With r2SCAN meta-GGA, we obtain for Au2(O2)F6 (P-1) a magnetization M of 0.0 Bohr magnetons per atom.

Calculations on AgTiVO5 (I4/mmm) with r2SCAN meta-GGA yield a magnetization M of 0.0 Bohr magnetons per atom.

With r²SCAN+U, we obtain for Fe2SiO4(PO4) (Pmma) a magnetization M of 0.8 Bohr magnetons per atom.

Calculations on CaAuGaO4 (P2_12_12_1) with r2SCAN meta-GGA yield a magnetization M of 0.0 Bohr magnetons per atom.

Calculations on BaNi(SeO4)2 (R-3) with r²SCAN+U (remark: the magnetic order is undecided) yield a magnetization M of 0.2 Bohr magnetons per atom.

Calculations on Li2Hf2IrPtAlSn (Cc) with r2SCAN meta-GGA yield a magnetization M of 0.0 Bohr magnetons per atom.

With r²SCANh, we obtain for CrNb9O7 (P4/mmm) (remark: the magnetic order is undecided) a magnetization M of 0.0 Bohr magnetons per atom.

With r²SCAN+U, we obtain for Ba2ZrMoO6 (P4/mmm) a magnetization M of 0.0 Bohr magnetons per atom.

Calculations on Nd2Zr3N3 (P2_1/m) with r2SCAN meta-GGA (remark: 4f moments left out) yield a magnetization M of 0.0 Bohr magnetons per atom.

With r2SCAN meta-GGA, we obtain for PtGeO3 (P2_1/c) a magnetization M of 0.0 Bohr magnetons per atom.

With r2SCAN meta-GGA, we obtain for ordered Zr0.5Ti0.5O2 (C2/c) a magnetization M of 0.0 Bohr magnetons per atom.

Calculations on Ni2Te3O8 (C2/c) with r²SCAN+U yield a magnetization M of 0.0 Bohr magnetons per atom.